interstitial H near the interface of pseudomorphic Ge on Si(001), 4.1 Å into Si from interface 1, 2 Si bonds at q = +1, 1 Si bonds at q = -1
functional: HSE06
remark: one site in one model; one charge is only metastable; its depth differs with its charge; this method missed its lab check; includes rebonding
E − E_v of Ge for the vertical 0 → +1 transition: -0.08 eV
energy gained by relaxing the defect in charge state +1 from the geometry of charge state 0: 0.06 eV
mass-weighted distortion ΔQ (+1/0): 6.2 amu^½ Å

an O vacancy near the interface of GeO2 on Ge(001), 0.9 Å into the amorphous GeO2 from interface 2, at a site bonded to 2 Ge
functional: HSE06
remark: one site in one model; one charge is only metastable; this method missed its lab check; includes rebonding
E − E_v of Ge for the vertical -1 → 0 transition: 0.01 eV
energy gained by relaxing the defect in charge state 0 from the geometry of charge state -1: 1.95 eV
mass-weighted distortion ΔQ (0/-1): 18.0 amu^½ Å